DFT results

r2SCAN gives indium substituting for aluminum in cubic ReAl12 in Im-3 (x_In = 4.17%) a density of states within about 0.4 eV of the Fermi level of 0.253 states/eV per atom.

rev-vdW-DF2 predicts that In4Au3SnBi in P3m1 has a density of states within about 0.4 eV of the Fermi level of 0.368 states/eV per atom.

OFR2 gives orthorhombic SrCaMg2Zn2Ge4 in C222 a density of states within about 0.4 eV of the Fermi level of 0.314 states/eV per atom.

PBEsol gives cubic K2SCl6 in Fm-3m a calculated widest gap near the Fermi level of 1.971 eV and a calculated gap between filled and empty levels of 1.971 eV.

BEEF-vdW gives orthorhombic Cu7PtAu in Imm2 (remark: doubtful: it includes the strain energy of another functional's geometry) an energy of mixing from Pt8Au and Cu8Au in the Immm structure of -63.60 meV/atom.

PET-OMat-S (machine-learned potential) gives the hexagonal CsLuTe2 (11-20) surface in P63/mmc (d_slab = 8.8 Å) a surface energy of 0.3 J/m².

r2SCAN gives the monoclinic La3NTeSe (110) surface in P21/m (d_slab = 3.8 Å) (remark: doubtful: the gap is so narrow that the bands may be crossed or inverted) a calculated smallest direct gap of 0.085 eV.

rev-vdW-DF2 predicts that a sheet of WTe2 in P-6m2 (1 layer) has an electron affinity of 3.8 eV.

r²SCAN+SOC gives the orthorhombic Pd5Ag3 (110) surface in Fmmm (d_slab = 11.4 Å) (remark: doubtful: it includes the strain energy of another functional's geometry) a surface energy of 1.3 J/m².

rSCAN gives rhombohedral K4ZnP2 in R-3m (remark: doubtful: it includes the strain energy of another functional's geometry) a formation energy of -0.5 eV per atom.

r2SCAN predicts that a neutral Pt vacancy (next to 2 Fe, 7 Ni and 3 Pt) in Fe2Pt5Ni5 in C2/m (36-atom cell) has a density of states within about 0.4 eV of the Fermi level of 0.806 states/eV per atom, a spin polarisation near the Fermi level of -58.32 %, a net spin moment of the cell of 36.51 μB and a largest spin moment on one atom of 3.375 μB.

r²SCAN+rVV10 predicts that monoclinic In4Al4Se3S5 in Pm has a hole mass (harmonic mean over directions) of 0.623 m_e and an energy of mixing from InAlS2 and InAlSe2 in the Pnma structure of 13.05 meV/atom.

HSE06 predicts that a neutral vacancy on the platinum sublattice (site 1 of 3) in tetragonal MnPt7 in I4/mmm (calculated in a cell of 32 atoms) has a density of states within about 0.4 eV of the Fermi level of 0.714 states/eV per atom, a spin polarisation near the Fermi level of -5.93 % and a largest spin moment on one atom of 4.470 μB.

SCAN+rVV10 predicts that a slab model of the (10-10) surface of MoPd5 (~8 Å thick ({11-20} of the parent hexagonal lattice), outermost Pd replaced by Pt) has a calculated band gap of 0.0 eV.

PET-OMat-S (machine-learned potential) gives the tetragonal NbNi2Si2 (100) surface in I4/mmm (d_slab = 3.6 Å) a surface energy of 2.2 J/m².

WC predicts that the tetragonal PtCu (001) surface in I41/amd (d_slab = 20.9 Å) (remark: doubtful: it includes the strain energy of another functional's geometry) has a surface energy of 2.1 J/m².

r2SCAN predicts that gold substituting for cobalt (site 5 of 5) in trigonal Ru2Co5Cu5 in P3m1 (x_Au = 20%) has a density of states within about 0.4 eV of the Fermi level of 0.667 states/eV per atom, a spin polarisation near the Fermi level of -10.28 %, a net spin moment of the cell of 8.424 μB and a largest spin moment on one atom of 1.987 μB.

rev-vdW-DF2 gives the (110) surface of Ti2NbC in C2/m (10.3 Å film) a work function of 3.6 eV.

r2SCAN gives a neutral vacancy on the cobalt sublattice in tetragonal CoPtNi2 in I-4m2 (relative to the pure elements, supercell of 32 atoms) (remark: doubtful: the cells may be in different spin or electronic states, so their differences needn't come from the stated change) a formation energy of 1.2 eV.

BLYP predicts that the orthorhombic LuNiAl2 (001) surface in Cmcm (d_slab = 13.5 Å) has a calculated band gap of 0.0 eV.

r2SCAN predicts that neutral sulfur on the phosphorus site in orthorhombic TlPS3 in Immm (calculated in a cell of 40 atoms) has a net spin moment of the cell of 1 μB and a largest spin moment on one atom of 0.186 μB.

PBEsol predicts that a neutral nitrogen interstitial in tetragonal La2IrRh3Ga4 in P-4m2 (calculated in a cell of 30 atoms) has a density of states within about 0.4 eV of the Fermi level of 0.438 states/eV per atom.

r2SCAN predicts that indium substituting for cadmium (next to 3 S and 1 Se) in rhombohedral Cd6S4SeTe in R3 (1 out of 12) has a substitution energy of 1.0 eV.

HSE06 predicts that the rhombohedral Ba2MgAu6Si (11-20) surface in R-3m (d_slab = 13.5 Å) (remark: doubtful: it includes the strain energy of another functional's geometry) has a surface energy of 0.6 J/m².